Calculated properties

Formula & Case & Theory & Remark & Result \\
\hline
P63mc 4H-SiC with 1.56% substitution of C by Be (7.6×10²⁰ cm⁻³) & r2SCAN cell dimensions of the dopant-free crystal, periodic neutral dopants, k site 4-fold coordinated by Si, local point group 3m, spin-orbit effects excluded & LAK on r2SCAN geometries & not checked against measurements; another form is close in energy, and other methods may prefer it & net magnetic moment per dopant 2 μB; magnetic moment of the beryllium atom 0.41 μB; local magnetic moment on the neighbors of Be 0.40 μB \\
CdTe:In (F-43m, N_In = 9.0×10²⁰ cm⁻³, 6.25% of Cd sites) & ordered neutral dopants, r2SCAN+rVV10 lattice parameters of the pristine host, spin-orbit coupling neglected & DFT-r2SCAN & not checked against measurements; its carriers are neither clearly free nor bound & net magnetic moment per dopant 0.81 μB; magnetic moment of the indium atom 0.21 μB; local magnetic moment on the neighbors of In 0.33 μB \\
V-substituted ZnO (P63mc, Zn-site dopant fraction 1.39%, dopant density 5.9×10²⁰ cm⁻³) & regularly spaced neutral dopants, constrained to the pristine r2SCAN cell, no SO coupling & LAK on r2SCAN geometries & not checked against measurements & net magnetic moment per dopant 2.03 μB; magnetic moment of the vanadium atom 1.84 μB; local magnetic moment on the neighbors of V 0.03 μB \\
HfS2 (P-3m1) with P on 5.56% of the S sites (1.7×10²¹ cm⁻³) & bulk layered material, ordered neutral dopants, lattice constants fixed at pristine r2SCAN+rVV10 values, SOC neglected & TASK on r2SCAN+rVV10 geometries & not checked against measurements & net magnetic moment per dopant 0.69 μB; magnetic moment of the phosphorus atom 0.21 μB; local magnetic moment on the neighbors of P 0.01 μB \\
Si (Fd-3m) with Mn on 3.12% of the Si sites (1.5×10²¹ cm⁻³) & periodic array of neutral dopants, at the undoped r2SCAN lattice, no spin-orbit coupling & HSE06 on r2SCAN geometries & not checked against measurements; unreliable, as the coarse k-mesh may polarize the carriers falsely; its carriers are neither clearly free nor bound & net magnetic moment per dopant 3 μB; magnetic moment of the manganese atom 3.86 μB; local magnetic moment on the neighbors of Mn -0.44 μB \\
diamond-structure Si (Fd-3m) in which V replaces 0.781% of the atoms (N_V = 3.9×10²⁰ cm⁻³) & regularly spaced neutral dopants, constrained to the pristine r2SCAN cell, no SO coupling & TASK on r2SCAN geometries & not checked against measurements; its carriers are neither clearly free nor bound & net magnetic moment per dopant 2.91 μB; magnetic moment of the vanadium atom 2.41 μB; local magnetic moment on the neighbors of V -0.16 μB \\
Ce-doped InGaZnO$_4$ (R3m, 11.1% of Zn sites substituted, 1.4×10²¹ cm⁻³) & periodically doped crystal, Ga and Zn segregated by layer, neutral dopants, cell held at the pristine r2SCAN size and shape, no spin-orbit interaction & LAK on r2SCAN geometries & not checked against measurements & net magnetic moment per dopant 0.96 μB; magnetic moment of the cerium atom 0.95 μB; local magnetic moment on the neighbors of Ce -0.03 μB \\
P63mc 4H-SiC with 1.56% substitution of Si by Mn (7.6×10²⁰ cm⁻³) & r2SCAN cell dimensions of the dopant-free crystal, periodic neutral dopants, k site 4-fold coordinated by C, local point group 3m, spin-orbit effects excluded & TASK on r2SCAN geometries & not checked against measurements; another form is close in energy, and other methods may prefer it & net magnetic moment per dopant 3 μB; magnetic moment of the manganese atom 3.26 μB; local magnetic moment on the neighbors of Mn -0.40 μB \\
GaP:C (F-43m, N_C = 7.7×10²⁰ cm⁻³, 3.12% of Ga sites) & regularly spaced neutral dopants, constrained to the pristine r2SCAN cell, no SO coupling & LAK on r2SCAN geometries & not checked against measurements & net magnetic moment per dopant 0.47 μB; magnetic moment of the carbon atom 0.07 μB; local magnetic moment on the neighbors of C 0.10 μB \\
Ga-doped cubic ZnS (F-43m) with 1.56% of the Zn sites substituted (4.0×10²⁰ cm⁻³) & regularly spaced neutral dopants, constrained to the pristine r2SCAN cell, no SO coupling & LAK on r2SCAN geometries & not checked against measurements & net magnetic moment per dopant 1 μB; magnetic moment of the gallium atom 0.34 μB; local magnetic moment on the neighbors of Ga 0.37 μB \\
bulk AlN (P63mc) in which tin occupies 6.25% of the aluminum positions (impurity density 3.0×10²¹ cm⁻³) & regularly spaced neutral dopants, constrained to the pristine r2SCAN cell, no SO coupling & DFT-r2SCAN & not checked against measurements; its carriers are neither clearly free nor bound & net magnetic moment per dopant 0.94 μB; magnetic moment of the tin atom 0.18 μB; local magnetic moment on the neighbors of Sn 0.45 μB \\
MgZnO$_2$ (Pmc21) with 6.25% of the Mg sites occupied by Ce (1.3×10²¹ cm⁻³) & chemically ordered alloy, periodic neutral impurities, r2SCAN lattice of the undoped host, spin-orbit coupling neglected & DFT-r2SCAN & not checked against measurements; dopant states pin the Fermi level, so the carrier count is an estimate & net magnetic moment per dopant 1.01 μB; magnetic moment of the cerium atom 0.89 μB; local magnetic moment on the neighbors of Ce -0.03 μB \\
bulk AlN (P63mc) in which germanium occupies 6.25% of the aluminum positions (impurity density 3.0×10²¹ cm⁻³) & regularly spaced neutral dopants, constrained to the pristine r2SCAN cell, no SO coupling & HSE06 on r2SCAN geometries & not checked against measurements; its carriers are neither clearly free nor bound & net magnetic moment per dopant 0.78 μB; magnetic moment of the germanium atom 0.20 μB; local magnetic moment on the neighbors of Ge 0.34 μB \\
3C-SiC (F-43m) with Tl on 6.25% of the C sites (3.0×10²¹ cm⁻³) & periodic array of neutral dopants, at the undoped r2SCAN lattice, no spin-orbit coupling & TASK on r2SCAN geometries & not checked against measurements & net magnetic moment per dopant 0.13 μB; magnetic moment of the thallium atom 0.03 μB; local magnetic moment on the neighbors of Tl 0.02 μB \\
ZnTe:Ga (F-43m, N_Ga = 5.6×10²⁰ cm⁻³, 3.12% of Zn sites) & ordered neutral dopants, r2SCAN+rVV10 lattice parameters of the pristine host, spin-orbit coupling neglected & LAK on r2SCAN geometries & not checked against measurements & net magnetic moment per dopant 0.99 μB; magnetic moment of the gallium atom 0.27 μB; local magnetic moment on the neighbors of Ga 0.39 μB \\